r2SCAN+rVV10 predicts that fluorinated MgO(111), with 13.1 bridging F per nm², after adsorbing 4.4 HF per nm² (0.92 nm² cell) (remark: a rebuilt layer, which a real surface needn't reach) has a valence band maximum of the slab's upper half relative to vacuum of -7.01 eV and a conduction band minimum of the slab's upper half relative to vacuum of -1.55 eV.